{"formula": "wurtzite-structured Al0.67Sc0.33N(0001) thin film with ruthenium (0001) top and bottom electrodes shorted together", "case": "8 cation planes thick, ordered alloy with zigzag chains of the rarer cation, hcp Ru strained to fit the film, abrupt single-domain model, with 1 N added for each outermost cation at its top interface, polarized toward the top interface", "xc": "TASK on r²SCAN+rVV10 geometries", "remark": "not checked against measurements", "top-interface CBO shift from the stoichiometric-interface value [eV]": 0.29}
{"formula": "shorted thin-film capacitor of wurtzite-structured Al0.67Sc0.33N(0001) with Ti-terminated TiN(111) as top and bottom electrodes", "case": "8 cation planes thick, ordered alloy with zigzag chains of the rarer cation, rock-salt TiN strained to fit the film, single domain, with Si in place of all the outermost cations at its top interface, polarized away from the top interface", "xc": "r²SCAN+rVV10", "remark": "not checked against measurements; the electrode is strained by up to 5.6%; an interface reacted; carriers spilled into the film in r2SCAN+rVV10, so barriers and fields reflect a pinned band edge, not the interface", "top-interface CBO shift from the stoichiometric-interface value [eV]": -1.18}